DFT results

Q: What does r2SCAN give for As substituting for the Si atom at a dangling-bond site (three Si back bonds) near the HfO2/Si(001) interface (distance from interface 1 0.6 Å, within Si, upper (001) face adjoining HfO2) (remark: one site in one model; not checked against measurements)?
A: The passivation reaction energy (negative if exothermic) exchanging atoms with grey As and Si (Fermi level at mid-gap of Si) is -1.36 eV.